Simulation summary

[DFT-PBEsol] Mn (0 0 1) surface (#223), thickness t = 11.5 Å (remark: doubtful): total magnetic moment per atom = 0.1 Bohr magnetons per atom
[DFT-PBEsol] ScCu3Ga2 (#194), neutral native Ga interstitial, 36 atoms/cell: electronic density of states near the Fermi level (within about 0.4 eV) = 0.335 states/eV per atom
[PET-OMat-S (machine-learned potential)] Rb2PbSnGeSe4 (Cm): speed of sound (shear waves, polycrystal) = 1.363 km s⁻¹, Debye temperature Θ_D from the average sound velocity = 141.4 K
[DFT-PBEsol] CaCuF5 (#2), Na atom occupying a Ca lattice site, 1 out of 4 (remark: not the ground state): mean dopant–neighbour distance over the 7 closest atoms = 2.383 angstrom
[r2SCAN+rVV10] CrPt2 (Fmmm), neutral Pt vacancy, 36-atom cell, Cr-rich (remark: doubtful: it includes the strain energy of another functional's geometry): formation enthalpy = 1.8 eV
[DFT-PBEsol] Ba3Sr3Ca8 (P-1), neutral Sr vacancy (next to 4 Ba, 6 Ca and 2 Sr), 28-atom cell: electronic density of states near the Fermi level (within about 0.4 eV) = 1.401 states/eV per atom
[r2SCAN+D4] Cd5ZnS5Se (#8), neutral Cd monovacancy (site 2 of 5), 36-atom cell, chemical potentials of the pure elements: formation enthalpy = 4.5 eV
[DFT-r2SCAN] Sr2Ir5Ge4 (#69), neutral Sr monovacancy, 33-atom cell, chemical potentials of the pure elements: formation enthalpy = 3.6 eV
[SevenNet-l3i5 (machine-learned potential)] MgCd8 (#139): second-order elastic constant C11 = 40.55 GPa, second-order elastic constant C12 = 41.53 GPa, second-order elastic constant C13 = 33.49 GPa, second-order elastic constant C33 = 46.85 GPa, second-order elastic constant C44 = -0.70 GPa
[r2SCAN+SOC] Ca2Pd3Bi (#166), Sr atom occupying a Ca lattice site, x_Sr = 6.25%: electronic density of states near the Fermi level (within about 0.4 eV) = 0.440 states/eV per atom
[HISS+SOC] BiTeO4 (#9), neutral Te monovacancy (3-fold site), 24 atoms/cell (remark: doubtful): calculated maximum gap around the Fermi energy = 1.685 eV
[optB88-vdW] V4WRu (1 0 0) surface (#65), thickness t = 10.5 Å (remark: doubtful: it includes the strain energy of another functional's geometry): γ_surf = 3.0 J/m2
[r2SCAN+D3(BJ)] Ca2GeP2 (1 0 0) surface (#36), thickness t = 3.8 Å: CBM depth below vacuum = 1.7 eV
[AK13] Li2TiN2 (#164), neutral H in an interstitial position, 45 atoms/cell: net magnetic moment of the simulation cell (spin only) = 1 μ_B, maximum site-projected spin moment = 0.208 μ_B
[DFT-HSE06] K3Na3Nb8P5O35 (R32) (remark: doubtful: it includes the strain energy of another functional's geometry): enthalpy of formation = -2.6 eV/atom
[HSE12] monoclinic HfO2 (1 1 0) surface, thickness t = 7.2 Å: CBM depth below vacuum = 1.5 eV; vs measured: HfO2 (phase not stated): electron affinity = 2.7 eV
[DFT-PBEsol] Tl2MnSnTe4 (#121), neutral Te antisite on the Sn site, 32 atoms/cell (remark: not the ground state): net magnetic moment of the simulation cell (spin only) = 19.92 μ_B, maximum site-projected spin moment = 4.242 μ_B
[HISS] WCl3Br (#12), Te atom occupying a Br lattice site, 1 out of 6 (remark: doubtful): net magnetic moment of the simulation cell (spin only) = 1 μ_B
[DFT-r2SCAN] CoPtNi2 (#119), neutral N in an interstitial position, 32 atoms/cell: largest atomic shift in the host crystal = 0.172 angstrom
[DFT (LDA)] ZrTiPd14 (P4/mmm), neutral Pd vacancy (site 5 of 5), 32-atom cell, from the pure elements (remark: doubtful: it includes the strain energy of another functional's geometry): formation enthalpy = 2.2 eV
[DFT-r2SCAN] LaSnBi2 (#123), neutral native Bi interstitial, 32-atom cell, chemical potentials of the pure elements: formation enthalpy = 1.5 eV
[DFT-PBEsol] MnCo4Al5 (P4/mmm), (110) surface, 8.0 Å film: avg. NN distance r_NN = 2.416 angstrom, slab thickness d between the centres of the outermost atoms = 6.230 angstrom, shortest nearest-neighbor distance = 2.377 angstrom
[MACE-MPA-0 (machine-learned potential)] In2SnGeO7 (#8): speed of sound (shear waves, polycrystal) = 2.708 km s⁻¹, Debye temperature Θ_D from the average sound velocity = 371.5 K
[r2SCAN+D4] CdAlSbSe (11-20) surface (#160), thickness t = 15.2 Å: γ_surf = 0.6 J/m2
[MACE-MPA-0 (machine-learned potential)] Fe2CoPtNi2 (P4mm) (remark: without LO-TO splitting): highest optical phonon frequency at Γ = 231 1/cm
[DFT-HSE06] Au5In (P2/m), (110) surface, 5.7 Å film (remark: doubtful: the cells may differ in a second way, such as a distortion that only some of them made, so their differences needn't come from the stated change): electronic density of states near the Fermi level (within about 0.2 eV) = 0.235 states/eV per atom
[HSE03] rhombohedral LaGaO3 (#167), Sr atom occupying a La lattice site, 1 out of 8: calculated maximum gap around the Fermi energy = 5.065 eV, calculated energy of the lowest unoccupied state relative to the highest occupied state = 0.000 eV, maximum site-projected spin moment = 0.062 μ_B; vs measured: undoped LaGaO3 (orthorhombic perovskite, Pnma): band gap = 4.4 eV
[revPBE0] Ag2MnSnS4 (#82): calculated maximum gap around the Fermi energy = 2.645 eV, calculated energy of the lowest unoccupied state relative to the highest occupied state = 2.645 eV, maximum site-projected spin moment = 4.500 μ_B; vs measured: Ag2MnSnS4 (monoclinic): band gap = 2.0 eV
[AM05] SrRhCoSi2 (#119), neutral Co monovacancy, 25 atoms/cell: electronic density of states near the Fermi level (within about 0.4 eV) = 0.454 states/eV per atom
[vdW-DF-cx] CaAuIn2 (0 1 0) surface (#63), thickness t = 10.8 Å (remark: doubtful): electronic density of states near the Fermi level (within about 0.2 eV) = 0.359 states/eV per atom
[DFT-r2SCAN] Ge5Si2C (#8), neutral Ge antisite on the Si site (site 2 of 2), 32 atoms/cell: electronic density of states near the Fermi level (within about 0.4 eV) = 0.055 states/eV per atom
[DFT-HSE06] MnPSe4 (#12), two-dimensional crystal, 2L: electronic density of states near the Fermi level (within about 0.2 eV) = 0.272 states/eV per atom, spin polarization near E_F = -4.32 %, maximum site-projected spin moment = 3.518 μ_B